non-crystalline (SiO2)0.734(La2O3)0.152(Al2O3)0.114
functional: r²SCAN
remark: a learned potential made the glass
calculated band gap including tail states: 4.441 eV

non-crystalline (Al2O3)0.258(SrO)0.377(SiO2)0.365
functional: HSE
remark: a learned potential made the glass
calculated band gap including tail states: 5.226 eV

non-crystalline Si0.51Al0.49O0.99N0.51
functional: HSE
remark: a learned potential made the glass
calculated band gap including tail states: 4.536 eV

non-crystalline La0.49Si0.39Al0.12O1.013N0.455
functional: HSE
remark: a learned potential made the glass
calculated band gap including tail states: 4.040 eV

amorphous AlSiLaOxNy (Al:Si:La = 41:35:24, O:N = 66:34)
functional: HSE
remark: a learned potential made the glass
calculated band gap including tail states: 3.989 eV

non-crystalline Ta0.4Si0.35Y0.25O1.287N0.526
functional: HSE
remark: a learned potential made the glass
calculated band gap including tail states: 3.665 eV

amorphous Y/Ta-doped SiO2 (14 cation % Y and 9 cation % Ta)
functional: r²SCAN
remark: a learned potential made the glass
calculated band gap including tail states: 4.411 eV

non-crystalline Ti33.33O66.67 (at.%)
functional: HSE
remark: a learned potential made the glass
calculated band gap including tail states: 4.24 eV